Computed values

Task: estimate the HSE06 on r²SCAN geometries result for Pmc21 MgZnO2 doped with 2.6×10^21 cm^-3 Sn on Zn sites (12.5% substitution) (neutral dopants arranged periodically in an ordered alloy, fixed undoped r2SCAN cell, without spin-orbit interaction) (remark: not checked against measurements; the host is distorted throughout the cell).
Answer: mean energy of the Sn p level in the conduction band (above the valence band edge) 6.37 eV, bottom of the Sn p level in the conduction band (above the valence band edge) 6.09 eV, top of the Sn p level in the conduction band (above the valence band edge) 6.81 eV, filling of the Sn p level in the conduction band 0.0 % and share on Sn of the Sn p level in the conduction band 32 %

Task: estimate the optB88-vdW//rev-vdW-DF2 result for the surface reaction SiH3Cl* → SiH3* + Cl* on CsCl-type RuSi (110), Ru/Si-terminated, carrying 7.2 Cl per nm² beforehand (lateral cell area: 0.97 nm²) (remark: the same calculation in rev-vdW-DF2 missed its lab check on clean surfaces' barriers; the layer rearranges into a higher form than its reference, and a lower one may exist; the saddle has no imaginary mode on a rigid slab; the surface itself rearranges).
Answer: activation barrier from the adsorbed reactant 0.87 eV

Q: What does r²SCAN+rVV10 give for the reaction O-Ta(NMe2)3(OH)* + H2O → O-Ta(NMe2)2(OH)2* + HNMe2 (co-reactant's ligand exchange; following O-H* + Ta(NMe2)5 → O-Ta(NMe2)4* + HNMe2 and then O-Ta(NMe2)4* + H2O → O-Ta(NMe2)3(OH)* + HNMe2; the grafted Ta is bonded to one O of the surface) on α-cristobalite SiO2(101) with 4.9 single silanols per nm² (1.63 nm² cell)?
A: The Ta-O distance at the transition state (a bond that the reaction forms) is 2.20 Å, the H-O distance at the transition state (a bond that the reaction forms) is 1.72 Å, the H-N distance at the transition state (a bond that the reaction forms) is 1.67 Å, the O-H distance at the transition state (a bond that the reaction breaks, shorter of two) is 0.99 Å, the O-H distance at the transition state (a bond that the reaction breaks, longer of two) is 1.04 Å and the Ta-N distance at the transition state (a bond that the reaction breaks) is 2.11 Å.

Q: What does rev-vdW-DF2 give for the reaction H2O2* → 2 OH* on Ir(111) precovered with 1.9 (Cp) per nm² (1.61 nm² cell) (remark: this method missed its lab check on clean surfaces' barriers; the layer has a lower arrangement that the search missed; any barrier to entering the layer is left out)?
A: The energy of the transition state relative to the gas-phase reactant is -0.65 eV.